DFT results

Within ωB97M-V/SMD//B3LYP-D4, the aqueous cleavage of the Si-C bond of Si(OH)3-CH2SiH3 (a cluster model of SiC or SiCO) by HF with H3O⁺ (3 further explicit waters, etchant at 1 mol/L, its parts already together, dissociative path) (remark: this method missed its lab check; no saddle was found, so a constrained structure stands in for it; in ωB97M-V/SMD it lies below a neighboring minimum, so is no barrier from that side) is found to have a Gibbs free energy at 25 °C of the 3rd activated complex (Si-F bond making plus 2 hydrogen transfers) minus that of the isolated reactants of 114.7 kJ/mol.
Within r²SCAN+rVV10, Zr grown pseudomorphically on Ti(0001) (3 ML film) (remark: the slab's magnetism may be an artefact) is found to have an electronic work function (EWF) of 4.49 eV, a nearest-neighbour distance between first-layer atoms and substrate Ti atoms of 3.07 Å, an absolute Hirshfeld spin moment per atom of the top layer of 0.50 μ_B and a d-band center (ε_d) of the topmost layer relative to E_F of 1.68 eV.